First-principles data

Task: estimate the DFT (r2SCAN) result for the (110) surface of Mg3ZnAl (C2/m) (12.5 Å film).
Answer: average nearest-neighbor distance 2.769 Å, slab thickness d between the centres of the outermost atoms 12.12 Å and shortest interatomic contact 2.589 Å

Q: What does SOGGA give for the IrAu2Zn5 (100) surface (I4/mmm, tetragonal) (film 6.0 angstroms in thickness) (remark: doubtful: it includes the strain energy of another functional's geometry)?
A: The γ_surf is 1.47 J/m2.

Task: estimate the DFT (r2SCAN) result for Pb3SeTe2 (C2/c, monoclinic).
Answer: mean atomic volume 33.1 Å^3/atom

Q: What does hybrid DFT (HSE06) give for substitutional titanium on the vanadium site in HfVF6 (Fm-3m, cubic) (1-in-4 replacement) (remark: doubtful)?
A: The maximum site-projected spin moment is 2.715 μ_B.

Q: What does hybrid DFT (HSE06) give for HfZr6N7 (I4/mmm)?
A: The DOS near E_F (about ±0.4 eV) is 0.274 states/eV per atom.

Q: What does DFT (r2SCAN) give for Mg substituting for Al (site 1 of 2) in Ga2Al3N5 (I4/mmm) (1 in 15)?
A: The cell parameter a is 2.918 Å, the unit-cell edge length c is 20.63 Å, the doped-site bond distance d_avg, averaged over the 6 nearest neighbours is 2.139 Å and the relative change in volume per atom is 0.752 %.

Task: estimate the DFT-PBEsol result for Mn3FeC4 (Pmm2, orthorhombic).
Answer: Poisson's ratio (Hill) 0.371, polycrystalline longitudinal sound velocity 7.896 km s⁻¹, transverse sound velocity v_t of the polycrystalline aggregate 3.574 km s⁻¹ and Debye temperature from elastic constants 574.9 K

Q: What does hybrid DFT (HSE06) give for the TaSn2 (101) surface (I4/mcm, tetragonal) (film 8.6 angstroms in thickness)?
A: The work function φ is 4.33 eV.

Q: What does DFT-PBEsol give for a neutral missing copper atom in Mo3Ir2Cu3 (R32, rhombohedral) (32-atom supercell)?
A: The DOS near E_F (about ±0.4 eV) is 0.689 states/eV per atom.

Q: What does DFT (r2SCAN) give for TaTi2Nb12 (I4/m, tetragonal)?
A: The DOS near E_F (about ±0.4 eV) is 1.399 states/eV per atom and the excess enthalpy over a mechanical mixture of I4/m TiNb4 and I4/m TaNb4 is 0.877 meV/atom.

Q: What does vdW-DF-C09 give for substitutional silicon on the germanium site in LaPd2GeSb (Cmme, orthorhombic) (1-in-6 replacement)?
A: The DOS near E_F (about ±0.4 eV) is 0.439 states/eV per atom.

Task: estimate the HSE06+D3(BJ) result for a neutral missing phosphorus atom (site 4 of 5) in In3Ga3P5As (P3m1, trigonal) (36-atom supercell).
Answer: calculated largest E_g near the Fermi energy 0.654 eV, calculated occupied-unoccupied gap 0.000 eV, total spin moment m_s of the cell 1 μ_B and maximum site-projected spin moment 0.099 μ_B

Task: estimate the DFT-PBEsol result for LaPd3In2 (P63/mmc, hexagonal).
Answer: elastic stiffness constant C33 130.4 GPa, elastic stiffness constant C44 30.86 GPa and Poisson's ratio (Hill) 0.365

Q: What does DFT (LDA) give for substitutional lead on the indium site in InFeB2O6 (R-3, rhombohedral) (1-in-4 replacement) (remark: not the ground state; doubtful: the moment doesn't fit the electron count, so bands are partly filled on this k-mesh)?
A: The total spin moment m_s of the cell is 16.29 μ_B and the maximum site-projected spin moment is 3.877 μ_B.

Task: estimate the DFT (r2SCAN) result for Bi substituting for Sn (site 2 of 3) in CaNb6Sn6 (P6/mmm) (1 in 18).
Answer: cell parameter a 5.796 Å, unit-cell edge length c 9.710 Å, doped-site bond distance d_avg, averaged over the 6 nearest neighbours 2.955 Å and relative change in volume per atom 0.169 %

Q: What does PBEsol+DMFT give for Ta4Mo (I4/mmm, tetragonal)?
A: The calculated E_gap is 0.00 eV.